We ran r²SCAN ΔSCF on r²SCAN+rVV10 geometries on a C atom (in C9H17HfN2; bonded to H, 2 C and Hf; one of 5 alike) of the adsorbed product of the step O-H* + HfCp(NMe2)3 → O-Hf(C5H5)(NMe2)2* + HNMe2 on OH-terminated α-cristobalite SiO₂(101) bearing 4.9 single Si–OH groups per square nanometer (at a coverage of 0.61/nm²) (remark: its lab check passed, but had no case like this; the product may have lower forms) and found that its binding energy Eb of the carbon 1s level with respect to the vacuum level of the surface without adsorbates (calibrated to one measured line) is 290.25 eV.
We ran r²SCAN ΔSCF on r²SCAN+rVV10 geometries on a surface Ru atom (bonded to 6 Al and 4 Ru, and to Cl of the adsorbate; 0.2 Å above the adsorbate-free surface's top heavy atom; one of 4 alike) beside intact adsorbed TaCl5 on clean RuAl(110) surface (at a coverage of 1.00/nm²) (remark: its lab check passed, but had no case like this; at best metastable, as a reacted form is lower) and found that its Ru 3d5/2 core-level shift with respect to the substrate line is 0.27 eV, its initial-state term of ΔEB(Ru 3d5/2) relative to the substrate line is 0.38 eV and its final-state (screening) contribution to the Ru 3d5/2 binding energy shift from the substrate line is -0.11 eV.
When an In atom (with a share of the trapped electrons; neighbours O at 2.06, 2.15 and 2.16 Å; nearest metal In at 2.87 Å; 1.28 Å from the defect) at an O vacancy holding one H (charge -1; as H on metal; the missing O was bonded to 2 In and 2 Zn; nearest metals In at 1.3 Å, In at 1.7 Å, In at 2.8 Å, Zn at 3.8 Å and Ga at 3.8 Å) in amorphous 3:1:2 indium-gallium-zinc oxide is calculated with HSE06 ΔSCF on r²SCAN geometries (remark: not checked against measurements; a learned potential made the glass; metals trap two of the electrons, and in HSE06 such forms are almost never as stable as charge +1; without the cell's charged background, about 0.2 eV higher per unit of positive charge), the ΔEB(In 3d) with respect to the pristine-film In average is -0.53 eV.
When the recoil ejection of Ru from the surface of clean (0001)-oriented ruthenium surface (outermost ruthenium atom, bonded to 9 Ru neighbors in the surface, launched outward along the normal with 8.643 eV, 0.76 nm² surface cell at 0 K, one trajectory) is calculated with r²SCAN molecular dynamics, the change in potential energy ΔU at t = 14.32 fs is 1.03 eV, the change in potential energy ΔU at t = 26.45 fs is 2.02 eV, the change in potential energy ΔU at t = 42.33 fs is 3.34 eV, the change in potential energy ΔU at t = 60.51 fs is 4.81 eV, the change in potential energy ΔU at t = 78.39 fs is 5.94 eV and the change in potential energy ΔU at t = 104.54 fs is 6.88 eV.
When hexagonal SiC (4H, P6₃mc) with 1.3×10²¹ P atoms/cm³ occupying 2.78% of the C positions (periodically repeated neutral dopants, h site coordinated by 4 Si, r2SCAN lattice constants of the pristine host, site symmetry 3m, no SOC) is calculated with HSE06 on r²SCAN geometries (remark: not checked against measurements; another form is close in energy, and other methods may prefer it), the Fermi level position above the conduction band edge of the undoped host in the rigid-band approximation (RBA) at the same electron count is 0.377 eV and the g(EF) of the undoped host in the rigid-band model at equal electron concentration is 7.6e+21 per eV per cm³.
We ran r²SCAN ΔSCF on r²SCAN+rVV10 geometries on an N atom (in C6H18HfN3; bonded to 2 C and Hf; one of 3 alike) of the adsorbed product of the step Si-H* + Hf(NMe2)4 → Si-Hf(NMe2)3* + HNMe2 on dimerized (100) surface of Si₀.₅Ge₀.₅ with (2×1) periodicity and one hydrogen atom adsorbed on each dimer atom (at a coverage of 0.82/nm²) (remark: not checked against measurements; one random arrangement of the alloy; the product may have lower forms) and found that its N 1s ΔBE (ref.: N bound to 2 C and 1 Hf in gaseous Hf[N(CH3)2]4) is -0.12 eV, its initial-state N 1s binding energy shift (vs. N bound to 2 C and Hf in gaseous TDMAH) is 1.21 eV and its N 1s BE shift, final-state part (ref. N bonded to 2 C and Hf in TDMAH gas) is -1.33 eV.
When perovskite-phase SrTiO₃ with Zr occupying 1 of the Ti sites in 4 formula units (pseudomorphic (001) film on SrVO₃, P4 structure, pseudocubic setting a ≤ b, monodomain, 0 K, strain held fixed) is calculated with DFT-PBEsol (remark: the same calculation in r2SCAN+rVV10 missed its lab check; for one orientation of the dopants; the cell is polar, so this may be a frozen ferroelectric's response; omits the quantum motion that keeps real SrTiO3 non-polar), the average static permittivity ⟨εs⟩ is 58.3, the static dielectric constant perpendicular to the film is 43.5, the εa(0) is 65.7, the total (electronic + ionic) dielectric constant along b is 65.7 and the static permittivity εc is 43.5.
When a slab model of the orthorhombic Pca21 Hf₀.₅Zr₀.₅O₂ (111) surface (free-standing, 5 cation layers) (polar along c, Hf and Zr ordered in alternate layers, after adsorption of 1 NH₃ on each face of the 45 Å² cell) is calculated with LDA on r²SCAN+rVV10 geometries (remark: not checked against measurements), the parent bulk phase energy with the monoclinic (P21/c) bulk set to zero is 43.3 meV per cation.
We ran DFT-PBEsol on randomly placed Pd vacancies in Pd2Si (P-62m) (12.2 per 100 lattice sites, or 18% of the Pd sites) (remark: part may come from the host's own distortion; a cell changed shape, which a film might not allow) and found that its root-mean-square displacement of atoms from their ideal lattice positions is 0.19 Å and its largest principal strain against the perfect crystal at equal volume (in any cell, uncertain by up to 2 points) is 6.9 %.
We ran r²SCAN+rVV10 on one Sb adatom on unsupported graphene with a divacancy whose 4 edge carbons are replaced in alternation by N and O (at the highest point of the minimum-energy path through the sheet) and found that its normal distance to the central plane of the 2D layer is 1.23 Å, its QB(Sb) is 1.65 e, its atomic moment of antimony by Hirshfeld analysis is 0.17 μ_B, its M_tot is 1 μ_B, its shortest Sb–O distance d_min is 2.04 Å and its shortest Sb–N distance d_min is 2.17 Å.
When a surface W atom (bonded to 10 W, and to 2 C of the adsorbate; 0.1 Å above the adsorbate-free surface's top heavy atom) beside the adsorbed product of the step CoCp(CO)2 → Co(C5H5)(CO)* + CO* on bare W(110) (coverage 0.88 per nm²) is calculated with r²SCAN+rVV10 (remark: the product may have lower forms), the minimum bond distance r_min(W–W) is 2.71 Å, the d_max(W–W) is 3.17 Å, the shortest W(surface)–C(adsorbate) bond length is 2.09 Å and the d_max(W–C) to the adsorbate is 2.69 Å.
When the reaction TaCp(CO)4(g) + 5/2 SiH2Cl2(g) → TaSi2(s) + 1/2 SiCl2(g) + 5/2 C2H2(g) + 4 CO(g) + 1/2 H2(g) + 4 HCl(g) is calculated with ωB97M-V with measured sublimation enthalpies and rev-vdW-DF2's formation energy of the solid (remark: this method missed its lab check), the ΔH_298K for the reaction is 9.01 eV.
When gaseous InFCl2⁺ (doublet, cation of: dichlorofluoroindium) is calculated with ωB97X-D3(BJ), the r(In-F) is 1.868 Å, the In–Cl interatomic distance (central atom to ligand) is 2.343 Å, the θ(Cl–In–Cl) is 71 degrees, the minimum bond angle θ(Cl–In–F) is 144 degrees and the widest angle at indium between In–Cl and In–F bonds is 145 degrees.
When an O atom (bonded to 4 Zn; 2.83 Å from the defect) at an O vacancy holding two H (charge 0; as two H on metals; the missing O was bonded to 2 Ga and 1 Zn; nearest metals Zn at 1.9 Å, Ga at 1.9 Å, Ga at 2.1 Å, Ga at 3.0 Å and Ga at 3.1 Å) in amorphous 1:1:4 indium-gallium-zinc oxide is calculated with LAK on r²SCAN geometries (remark: such values missed their lab check; a learned potential made the glass; includes a lasting rearrangement of the glass; the sign means little, as η is near 1), the ¹⁷O quadrupolar coupling constant C_Q is -1.22 MHz.
When a surface In atom (bonded to 4 O, and to Cl of the adsorbate; 1.1 Å below the adsorbate-free surface's top heavy atom) beside intact adsorbed Si2Cl6 on bare amorphous InGaZnO4 (coverage 0.86 per nm²) is calculated with r²SCAN ΔSCF on r²SCAN+rVV10 geometries (remark: its lab check passed, but had no case like this; one small patch, and a learned potential made the glass; at best metastable, as a reacted form is lower), the In 3d5/2 core-level shift with respect to the substrate line is 0.49 eV, the initial-state term of ΔEB(In 3d5/2) relative to the substrate line is 0.45 eV and the final-state (screening) contribution to the In 3d5/2 binding energy shift from the substrate line is 0.04 eV.
When an adlayer of CH3O on Si-terminated NbSi2(10-12) (1.53 nm² cell) is calculated with r²SCAN+rVV10//rev-vdW-DF2 (remark: not checked against measurements; the surface itself rearranges), the average formation energy per adsorbate at a coverage of 7.8 nm⁻², relative to gas-phase CH₄, H₂O and H₂ is -0.04 eV, the average formation energy per adsorbate at a coverage of 8.5 nm⁻², relative to gas-phase CH₄, H₂O and H₂ is 0.04 eV, the average formation energy per adsorbate at a coverage of 9.1 nm⁻², relative to gas-phase CH₄, H₂O and H₂ is 0.12 eV and the average formation energy per adsorbate at a coverage of 11.7 nm⁻², relative to gas-phase CH₄, H₂O and H₂ is 0.47 eV.
When the gas-phase dissociation HfMeF3⁻ → HfMeF2 + F⁻ is calculated with ωB97M-V//ωB97X-D3(BJ) (remark: not checked against measurements), the energy change on dissociation at 0 K is 3.87 eV.
When interstitially incorporated C close to where the SiO₂ film meets the 4H-SiC(11-20) substrate (0.9 Å into the amorphous SiO2 from interface 1, bonded to 1 C + 1 O at charge +2, bonded to 1 O at charge -2) is calculated with hybrid DFT (HSE06) (remark: one site in one model; one charge is only metastable; includes a wider rearrangement of the stack; the defect moves or rebonds away from this site; this method missed its lab check; includes rebonding), the vertical transition level for charge +1 to 0 above the VBM of 4H-SiC is 1.30 eV, the E_rel (q: +1 → 0, after the vertical transition) is 1.39 eV and the offset ΔQ of the potential energy minima in the configuration coordinate diagram, +1/0 is 14.8 amu^½ Å.
We ran HSE06 ΔSCF on r²SCAN+rVV10 geometries on a C atom (in CH3Al; bonded to 3 H and Al) of reacted AlMe3 (split into CH3Al (on O) and 2 × CH3 (on Al)) on bare alpha-Al₂O₃ (0001) (at a coverage of 0.73/nm²) (remark: not checked against measurements; other products may be lower) and found that its C 1s core-level shift (CLS) referenced to C coordinated by 3 H and Al in the free AlMe3 molecule is -1.31 eV.
We ran DFT-PBEsol on [1-100]-tilt (11-21) symmetric grain boundary in hexagonal close-packed zirconium (remark: the same calculation in r2SCAN missed its lab check) and found that its GBE (grain boundary energy) is 0.228 J m-2.
We ran rev-vdW-DF2//r²SCAN+rVV10 on Cl₂ adsorbed on monolayer MoS₂ (freestanding) (0.72 intact molecules per nm²) (remark: not checked against measurements) and found that its E_ads (negative for stable adsorption) is -0.27 eV.
When the dissociation of adsorbed Mo(CH₂CHCHCH₂)₃ into adsorbed Mo(CH₂CHCHCH₂)₂(CH₂CHCCH₂) and H on Mo(110) is calculated with harmonic transition-state theory on RPBE//rev-vdW-DF2, the log10 k_fwd (s⁻¹) at 200 °C is 9.1, the log10 k_fwd (s⁻¹) at 300 °C is 9.9, the log10 k_fwd (s⁻¹) at 400 °C is 10.4, the lg(k_rev/s⁻¹) at 300 °C, site-normalised, unit coverages is 4.2 and the log10 of the reactive sticking coefficient at 300 °C is 0.0.
When the reaction Ru(PhEt)(Et-chd) → Ru(PhEt)* + Et-chd (Ru(PhEt)(Et-chd) = (1-ethyl-1,4-cyclohexadiene)(ethylbenzene)ruthenium) at a full inhibitor layer of acetic acid (bound by AcOH + NH2* → C2H3O2* + NH3; 4.3 per nm²), less one molecule per cell, on a-Si₃N₄ slab terminated by NH₂ (4.3 nm⁻²) and NH (4.3 nm⁻²) (surface cell area 1.16 nm², p = 10 Pa) is calculated with transition-state theory on r²SCAN+rVV10 (remark: not checked against measurements; crowded by its periodic images; from a constrained structure, not a true saddle; its edge-sharing tetrahedra may be unusually reactive; one patch of a glass that a learned potential made; the separated products may be too high; the slab has a lower form; with estimated vibrations), the log10 of the net rate per site in s⁻¹ at 150 °C, ignoring competing reactions is -18.3, the log10 of the net rate per site in s⁻¹ at 250 °C, ignoring competing reactions is -13.8 and the log10 of the net rate per site in s⁻¹ at 350 °C, ignoring competing reactions is -10.7.
When the (Vac_N + P_N) complex in GaN (gallium mononitride) (charge 0, spin 1/2, about Cs symmetry, nucleus: N with 4 Ga at 1.93 to 1.97 Å, 4.69 Å from the atom with the most spin) is calculated with DD-PBE0 on HSE06 geometries, the ¹⁴N Fermi contact hyperfine constant is 29.2 MHz, the b(¹⁴N) in A∥ = a + 2b is 3.65 MHz, the e²Qq/h (¹⁴N) is -0.16 MHz and the net unpaired spin inside the atomic Voronoi polyhedron is 0.078 electrons.
We ran transition-state theory on optB88-vdW//r²SCAN+rVV10 on the reaction HfCl4 → HfCl3* + Cl* at a full inhibitor layer of butanethiol (bound by BuSH → C4H9S* + ½ H2; 5.6 per nm²) on clean TiN(100) surface (surface cell area 1.78 nm², p = 10 Pa) (remark: not checked against measurements; from a constrained structure, not a true saddle; the inhibitors move aside, over an unknown barrier; the reference layer relaxed to a lower form; the top may be a constrained point on the way into the layer; with estimated vibrations) and found that its Arrhenius activation energy for reaction from the adsorbed state (250 °C) is 2.64 eV, its common logarithm of the forward reaction rate coefficient (per second, from the adsorbed state) at 250 °C is -13.8 and its log10 γ (γ = reaction probability per collision) at 250 °C is -27.2.
We ran binary-encounter-Bethe (BEB) theory on Hartree-Fock orbitals with an ωB97M-V threshold on gaseous HfCp(NMe2)2 (name: (cyclopentadienyl)bis(dimethylamido)hafnium) (remark: not checked against measurements; Hartree-Fock's electronic state may differ from DFT's) and found that its total electron-impact ionization cross section Q_ion(8 eV) is 0.842 Å², its total electron-impact ionization cross section Q_ion(10 eV) is 1.92 Å², its total electron-impact ionization cross section Q_ion(12 eV) is 3.60 Å², its total electron-impact ionization cross section Q_ion(15 eV) is 6.42 Å², its total electron-impact ionization cross section Q_ion(20 eV) is 12.7 Å² and its total electron-impact ionization cross section Q_ion(30 eV) is 22.1 Å².
When one Nb atom on free-standing pristine monolayer 1T-HfS2 is calculated with r²SCAN+rVV10 (remark: not checked against measurements), the barrier to cross the sheet from its landing position is 3.10 eV.
We ran PW6B95-D3(BJ)//ωB97X-D3(BJ) on the gas-phase reaction HfCpCl3 + Si(OSiH3)3 → HfCpCl2 + SiCl(OSiH3)3 (second reactant: a molecular model of an E′ centre, which is a threefold Si with an unpaired electron; surface modeled: silica) (remark: not checked against measurements; strong spin-orbit coupling is left out) and found that its activation enthalpy at 298 K relative to the separated reactants on the doublet surface is -5.9 kJ mol⁻¹.
When the reaction CH3NCH* → CH2NCH* + H* on Ir(111) is calculated with RPBE//rev-vdW-DF2 (remark: not checked against measurements), the reaction energy E_rxn, non-interacting separate adsorbates is 0.32 eV.
We ran RPBE//rev-vdW-DF2 on Ni(iPr-amd)2 adsorbed on Al/Ni-terminated NiAl(110) precovered with 2.4 CH3 per nm² (1.64 nm² cell, iPr-amd: N,N'-diisopropylacetamidinate) (remark: the same calculation in rev-vdW-DF2 missed its lab check on clean surfaces; it binds differently on the clean surface) and found that its ΔΔE_ads vs. clean surface (positive = weaker binding) is 0.62 eV.
We ran scalar-relativistic r²SCAN on a pair of neutral Na and Zr atoms in vacuum (projectile: Zr, target: Na at rest, energy: lab frame, scattering: classical, potential: repulsive part, state: lowest found) (remark: not checked against measurements) and found that its nuclear stopping cross section at 497 eV is 553 eV Å², its nuclear stopping cross section at 1490 eV is 912 eV Å², its nuclear stopping cross section at 4968 eV is 1510 eV Å² and its nuclear stopping cross section at 14904 eV is 2080 eV Å².
When defect complex of an oxygen vacancy and an added sulfur atom near the a-Al₂O₃/a-InGaZnO₄ heterointerface (within non-crystalline InGaZnO₄, 0.7 Å from interface no. 2) is calculated with TASK (remark: one site in one model; shallow levels aren't counted; includes a wider rearrangement of the stack), the stable charge state at the VBM of amorphous InGaZnO₄ is 4 e and the q(EF = E_CBM), a-InGaZnO₄ is 0.00 e.